Q: What does ωB97X-D3(BJ) give for the gas-phase ligand exchange Cu(dmap)2 + SiH2I2 → Cu(dmap)I + SiH2IOCH(CH2N(CH3)2)(CH3) (dmap: 1-dimethylamino-2-propoxide)?
A: The Cu-I bond length in the first product (bond formed by the reaction) is 2.44 Å, the first-product Mayer bond order for the newly created Cu–I bond is 1.02, the Hirshfeld stockholder charge on the first product's copper atom is 0.52 e, the d(Si–O) of the new bond in the second product is 1.66 Å, the MBO of the newly formed Si–O bond in product 2 is 1.47 and the net charge on Si in the second product from Hirshfeld population analysis is 0.29 e.

Q: What does ωB97X-D3(BJ) give for CuI + SiH(CH3)3 → CuH + SiI(CH3)3 (gas-phase ligand exchange)?
A: The Cu–I bond distance (reacting bond, first reactant) is 2.37 Å, the first-reactant Mayer bond order for the Cu–I bond that undergoes reaction is 1.04, the Cu Hirshfeld charge (first reactant) is 0.36 e, the internuclear distance of the reacting Si–H bond in the second reactant is 1.49 Å, the Si–H Mayer bond order in the second reactant (reacting bond) is 0.94 and the q_Hirshfeld(Si) in reactant 2 is 0.36 e.